gas-phase protolysis Pt(acac)2 + CH3CH(CH3)OH → Pt(CH3CH(CH3)O)(acac) + Hacac, Hacac: acetylacetone (enol), acac: acetylacetonate | r2SCAN-D4//ωB97X-D3(BJ) (remark: the same calculation in ωB97M-V missed its lab check on transition metals' reaction enthalpies; a species has a lower, rearranged form) | reaction enthalpy ΔH_r (298 K): 153.5 kJ mol⁻¹
gas-phase protolysis ScCp2Cl + HI → ScCp2I + HCl | PBE0-D3(BJ)//ωB97X-D3(BJ) (remark: the same calculation in ωB97M-V missed its lab check on transition metals' reaction enthalpies) | reaction enthalpy ΔH_r (298 K): -2.2 kJ mol⁻¹
protolytic elimination of HBr from TiH₃Br + H₂ to form TiH₄ in the gas phase | PW6B95-D3(BJ)//ωB97X-D3(BJ) (remark: the same calculation in ωB97M-V missed its lab check on transition metals' reaction enthalpies) | reaction enthalpy ΔH_r (298 K): 203.9 kJ mol⁻¹
gas-phase reaction Ru(dmpd)2 + Si(OH)(NH2)3 → Ru(OSi(NH2)3)(dmpd) + Hdmpd, second reactant: a molecular model of a silanol on nitride; surface modeled: silicon nitride; Hdmpd: 2,4-dimethyl-1,3-pentadiene, dmpd: 2,4-dimethylpentadienyl | PBE0-D3(BJ)//ωB97X-D3(BJ) (remark: not checked against measurements; the new group bends back onto the metal, which a surface may not allow) | reaction enthalpy ΔH_r (298 K): 88.7 kJ mol⁻¹
gas-phase reaction between RuOF₄ and HBr yielding the addition product Ru(OH)BrF₄ | PBE0-D3(BJ)//ωB97X-D3(BJ) (remark: not checked against measurements; spin-contaminated) | reaction enthalpy ΔH_r (298 K): -12.0 kJ mol⁻¹
gas-phase abstraction step [Cu(dmap)2] + CH₃ → [Cu(CH₃N(CH₃)CHCH(CH₃)O)(dmap)] + CH₄, dmap: 1-dimethylamino-2-propoxide | ωB97M-V//ωB97X-D3(BJ) (remark: this method missed its lab check on transition metals' reaction enthalpies) | reaction enthalpy ΔH_r (298 K): -79.1 kJ mol⁻¹ | ΔG_rxn (100 °C, 1 bar): -80.4 kJ mol⁻¹ | ΔG_rxn (200 °C, 1 bar): -80.0 kJ mol⁻¹ | ΔG_rxn (300 °C, 1 bar): -79.5 kJ mol⁻¹ | ΔG_rxn (400 °C, 1 bar): -78.8 kJ mol⁻¹
the gas-phase protolysis TiH(CH3)Cp2 + H2 → TiH2Cp2 + CH4 | r2SCAN-D4//ωB97X-D3(BJ) (remark: the same calculation in ωB97M-V missed its lab check on transition metals' reaction enthalpies) | reaction enthalpy ΔH_r (298 K): -37.3 kJ mol⁻¹
gas-phase ligand-exchange reaction Mo(CH₃)₂Cl₂ + Al(CH₃)₃ → Mo(CH₃)₃Cl + Al(CH₃)₂Cl | r2SCAN-D4//ωB97X-D3(BJ) (remark: not checked against measurements) | reaction enthalpy ΔH_r (298 K): -28.1 kJ mol⁻¹
protolytic elimination of HCl from W(OH)₃Cl₃ + H₂O to form W(OH)₄Cl₂ in the gas phase | PW6B95-D3(BJ)//ωB97X-D3(BJ) (remark: the same calculation in ωB97M-V missed its lab check on transition metals' reaction enthalpies) | reaction enthalpy ΔH_r (298 K): -0.6 kJ mol⁻¹
gas-phase protolysis MnCp2 + CH3CH2OH → Mn(CH3CH2O)Cp + CpH | ωB97M-V//ωB97X-D3(BJ) (remark: this method missed its lab check on transition metals' reaction enthalpies; a ground state's spin is unsure) | reaction enthalpy ΔH_r (298 K): 43.3 kJ mol⁻¹ | ΔG_rxn (100 °C, 1 bar): 34.4 kJ mol⁻¹ | ΔG_rxn (200 °C, 1 bar): 32.4 kJ mol⁻¹ | ΔG_rxn (300 °C, 1 bar): 30.6 kJ mol⁻¹ | ΔG_rxn (400 °C, 1 bar): 29.0 kJ mol⁻¹
the gas-phase ligand exchange SiF4 + GeH4 → SiHF3 + GeH3F | CCSD(T)//ωB97X-D3(BJ) (remark: not checked against measurements) | reaction enthalpy ΔH_r (298 K): 96.7 kJ mol⁻¹
protolytic elimination of HI from TaH₂I₃ + H₂ to form TaH₃I₂ in the gas phase | r2SCAN-D4//ωB97X-D3(BJ) (remark: the same calculation in ωB97M-V missed its lab check on transition metals' reaction enthalpies) | reaction enthalpy ΔH_r (298 K): 152.7 kJ mol⁻¹
the gas-phase oxidative addition Rh(Me-amd)(CO)2 + SiH2Cl2 → Rh(Me-amd)(SiH2Cl)Cl(CO)2, Me-amd: N,N'-dimethylacetamidinate | PW6B95-D3(BJ)//ωB97X-D3(BJ) (remark: the same calculation in ωB97M-V missed its lab check on transition metals' reaction enthalpies; the path may end in a higher isomer of the product) | reaction enthalpy ΔH_r (298 K): 5.5 kJ mol⁻¹
protonolysis channel of the gas-phase Ti(CH₃)Cl₃ + CH₃CH(CH₃)OH reaction leading to Ti(CH₃CH(CH₃)O)Cl₃ + CH₄ | r2SCAN-D4//ωB97X-D3(BJ) (remark: the same calculation in ωB97M-V missed its lab check on transition metals' reaction enthalpies) | reaction enthalpy ΔH_r (298 K): -191.6 kJ mol⁻¹
the gas-phase addition WOCl4 + H2S → W(OH)(SH)Cl4 | PW6B95-D3(BJ)//ωB97X-D3(BJ) (remark: not checked against measurements) | reaction enthalpy ΔH_r (298 K): 42.2 kJ mol⁻¹
the gas-phase ligand exchange Rh(EtCp)(cod) + Al(CH3)3 → Rh(CH3)(cod) + Al(EtCp)(CH3)2, cod: 1,5-cyclooctadiene | ωB97M-V//ωB97X-D3(BJ) (remark: not checked against measurements) | reaction enthalpy ΔH_r (298 K): 158.2 kJ mol⁻¹ | ΔG_rxn (100 °C, 1 bar): 149.1 kJ mol⁻¹ | ΔG_rxn (200 °C, 1 bar): 145.9 kJ mol⁻¹ | ΔG_rxn (300 °C, 1 bar): 142.6 kJ mol⁻¹ | ΔG_rxn (400 °C, 1 bar): 139.1 kJ mol⁻¹
gas-phase ligand-exchange reaction GeH₂Cl₂ + BH₃ → GeH₃Cl + BH₂Cl | PW6B95-D3(BJ)//ωB97X-D3(BJ) (remark: not checked against measurements) | reaction enthalpy ΔH_r (298 K): -31.5 kJ mol⁻¹
protonolysis channel of the gas-phase In(CH₃)₃ + CH₃CH(CH₃)OH reaction leading to In(CH₃CH(CH₃)O)(CH₃)₂ + CH₄ | r2SCAN-D4//ωB97X-D3(BJ) | reaction enthalpy ΔH_r (298 K): -80.4 kJ mol⁻¹
gas-phase ligand exchange MoH2(EtCp)2 + Al(CH3)3 → MoH(EtCp)2(CH3) + AlH(CH3)2 | PW6B95-D3(BJ)//ωB97X-D3(BJ) (remark: not checked against measurements) | reaction enthalpy ΔH_r (298 K): 78.3 kJ mol⁻¹
insertion channel of the gas-phase GeH₂ + WF₆ reaction leading to W(GeH₂F)F₅ | r2SCAN-D4//ωB97X-D3(BJ) (remark: the same calculation in ωB97M-V missed its lab check on transition metals' reaction enthalpies) | reaction enthalpy ΔH_r (298 K): -72.1 kJ mol⁻¹
gas-phase ligand-exchange reaction NbI₅ + Al(C₂H₅)₃ → Nb(C₂H₅)I₄ + Al(C₂H₅)₂I | ωB97M-V//ωB97X-D3(BJ) (remark: not checked against measurements) | reaction enthalpy ΔH_r (298 K): -65.3 kJ mol⁻¹ | ΔG_rxn (100 °C, 1 bar): -68.2 kJ mol⁻¹ | ΔG_rxn (200 °C, 1 bar): -69.5 kJ mol⁻¹ | ΔG_rxn (300 °C, 1 bar): -70.9 kJ mol⁻¹ | ΔG_rxn (400 °C, 1 bar): -72.4 kJ mol⁻¹
gas-phase silylation MoCp2Cl2 + SiH4 → Mo(SiH3)CpCl2 + CpH | PW6B95-D3(BJ)//ωB97X-D3(BJ) (remark: not checked against measurements) | reaction enthalpy ΔH_r (298 K): 114.9 kJ mol⁻¹
gas-phase ligand-exchange reaction ZrH₂Cl₂ + BH₃ → ZrH₃Cl + BH₂Cl | CCSD(T)//ωB97X-D3(BJ) (remark: not checked against measurements) | reaction enthalpy ΔH_r (298 K): 126.1 kJ mol⁻¹
gas-phase protonolysis of (EtCp)Rh(CO)2 by CH₃CH₂OH, giving Rh(CH₃CH₂O)(CO)₂ and EtCpH, EtCpH: 1-ethylcyclopentadiene | r2SCAN-D4//ωB97X-D3(BJ) (remark: the same calculation in ωB97M-V missed its lab check on transition metals' reaction enthalpies) | reaction enthalpy ΔH_r (298 K): 139.8 kJ mol⁻¹